Calculations on Hg5CdS6 (C2) (wavelength: 193) with HSE06 with independent particles yield an absorption coefficient at 193 nm on HSE06's bands of 113.60 per μm and an electronic permittivity by independent particles on HSE06's bands of 5.80.
With HSE06 with independent particles, we obtain for Bi3NbO7 (C2221) (wavelength: 193) an absorption coefficient at 193 nm on HSE06's bands of 91.58 per μm, an electronic permittivity by independent particles on HSE06's bands of 5.55 and a Abbe number on HSE06's bands of 16.2.